Computed values

According to GGA-PBEsol, Sc5Co4Pd (P4/mmm, #123) has an elastic tensor component C33 of 192.9 GPa, an elastic tensor component C44 of 55.77 GPa, a ν (Hill average) of 0.320, a longitudinal sound speed in the polycrystalline material of 5.677 km s⁻¹, a shear sound speed (polycrystalline) of 2.922 km s⁻¹ and a θD from elastic constants of 394.4 K. At the HSE06 hybrid DFT level, InAlBSb3 (P3m1, #156) shows an elastic tensor component C33 of 141.1 GPa, an elastic tensor component C44 of 29.69 GPa, a ν (Hill average) of 0.264, a theoretical Vickers hardness (Hv, empirical model) of 4.884 GPa, a longitudinal sound speed in the polycrystalline material of 4.375 km s⁻¹ and a shear sound speed (polycrystalline) of 2.478 km s⁻¹. According to GGA-PBEsol, NaLi2GaI4 (I4/mmm, #139) has an elastic tensor component C33 of 44.45 GPa, an elastic tensor component C44 of 8.00 GPa, a Γ-point frequency of the computational cell's topmost phonon branch of 158.7 cm^-1, a ν (Hill average) of 0.262, a longitudinal sound speed in the polycrystalline material of 2.869 km s⁻¹ and a shear sound speed (polycrystalline) of 1.630 km s⁻¹. At the GGA-PBEsol level, CaAgAl6 (P4/mmm) shows an elastic tensor component C33 of 110.8 GPa, an elastic tensor component C44 of 48.34 GPa, a ν (Hill average) of 0.290, a longitudinal sound speed in the polycrystalline material of 5.972 km s⁻¹, a shear sound speed (polycrystalline) of 3.249 km s⁻¹ and a θD from elastic constants of 399.8 K. According to GGA-PBEsol, Y4Ru3In (P4/mmm, #123) has an elastic tensor component C33 of 146.9 GPa, an elastic tensor component C44 of 42.17 GPa, a ν (Hill average) of 0.329, a longitudinal sound speed in the polycrystalline material of 4.547 km s⁻¹, a shear sound speed (polycrystalline) of 2.296 km s⁻¹ and a θD from elastic constants of 280.1 K. At the HSE06 hybrid DFT level, Sr2Au3Ge (R-3m) shows an elastic tensor component C33 of 91.84 GPa, an elastic tensor component C44 of 19.67 GPa, a ν (Hill average) of 0.343, a longitudinal sound speed in the polycrystalline material of 3.070 km s⁻¹, a shear sound speed (polycrystalline) of 1.499 km s⁻¹ and a θD from elastic constants of 176.4 K. According to GGA-PBEsol, KLi2SbSe4 (I-42m) has an elastic tensor component C33 of 23.78 GPa, an elastic tensor component C44 of 12.24 GPa, a ν (Hill average) of 0.286, a longitudinal sound speed in the polycrystalline material of 3.176 km s⁻¹, a shear sound speed (polycrystalline) of 1.738 km s⁻¹ and a θD from elastic constants of 193.4 K. According to r2SCAN meta-GGA, LaY3Fe4C4 (I4mm, #107) has an elastic tensor component C33 of 119.3 GPa, an elastic tensor component C44 of 33.36 GPa, a ν (Hill average) of 0.275, a longitudinal sound speed in the polycrystalline material of 5.183 km s⁻¹, a shear sound speed (polycrystalline) of 2.886 km s⁻¹ and a θD from elastic constants of 385.3 K.